formula & case & theory & remark & ΔE$_{B}$(Hf 4f7/2) relative to the substrate line [eV] \\
\hline
hydroxylated monoclinic HfO2(-111), with 2.3 terminal OH, 2.3 bridging OH and 2.3 H2O per nm² & surface Hf atom (bonded to 6 O, and to F of the adsorbate; 2.7 Å below the adsorbate-free surface's top heavy atom; one of 2 alike) beside reacted hexafluorobutadiene (split into F (on Hf) and C4F5 (on O)), coverage 0.76 per nm² & HSE06 ΔSCF on r2SCAN+rVV10 geometries & its lab check passed, but had no case like this; other products may be lower; less sure for a transition metal in a compound & 0.12 \\